DFT results

Within DFT-PBEsol, PbSi7C2Ge6 in Imm2 (remark: without LO-TO splitting) is found to have a highest-frequency Γ mode without LO–TO splitting of 624 cm⁻¹.

Sc2MnNi2Sn in P-3m1 (on the lattice of Sc2MnRu2Sn) was studied in MACE-MPA-0 (machine-learned potential) (remark: without LO-TO splitting), where its highest-frequency Γ mode without LO–TO splitting equals 225 cm⁻¹.

Within DFT-PBEsol, hexagonal GaInO3 in P6_3/mmc (+1.6% equibiaxial strain in (11-20)) (remark: without LO-TO splitting) is found to have a highest-frequency Γ mode without LO–TO splitting of 621 cm⁻¹.

Within DFT-r2SCAN, Cu2SiS3 in Cmc2_1 (+1% uniaxial strain parallel to [100]) (remark: without LO-TO splitting) is found to have a highest-frequency Γ mode without LO–TO splitting of 550 cm⁻¹.

Within MACE-MPA-0 (machine-learned potential), Au3CaB in P-6m2 (remark: without LO-TO splitting) is found to have a highest-frequency Γ mode without LO–TO splitting of 264 cm⁻¹.

Within DFT-PBEsol, InCuTe2 in I-42d (remark: without LO-TO splitting) is found to have a highest-frequency Γ mode without LO–TO splitting of 180 cm⁻¹.

Within MACE-MPA-0 (machine-learned potential), ordered Ga0.75Al0.25P0.25As0.75 in R3m (at p = 4 GPa) (remark: without LO-TO splitting) is found to have a highest-frequency Γ mode without LO–TO splitting of 364 cm⁻¹.

Within DFT-r2SCAN, ordered Ba0.5Ca0.5N2 in C2 (-2% equibiaxial strain in (001)) (remark: without LO-TO splitting) is found to have a highest-frequency Γ mode without LO–TO splitting of 1613 cm⁻¹.